Simulation summary

| Formula | Case | Theory | Remark | Decadic logarithm of the Eyring–Polanyi rate per bond in s⁻¹ at 80 °C with the pre-formed etchant complex at 1 mol dm⁻³ |
|---|---|---|---|---|
| aqueous cleavage of the Hf-O bond of Hf(OH)3-OAl(OH)2(H2O) (a cluster model of doped or mixed HfO2) by HCl | pathway with the new ligand coordinating to the metal first, 3 additional explicit waters, preformed etchant complex at 1 mol/L | PBE0-D3(BJ)/SMD//B3LYP-D4 | this method missed its lab check; the change with temperature is unreliable; the metal has fewer neighbors than in many solids, so may react far more easily than its film; the metal may hold too few waters; ωB97M-V's barriers on metals are below measured ones; forms with a further bridge, which can be much lower, were left out | 4.0 |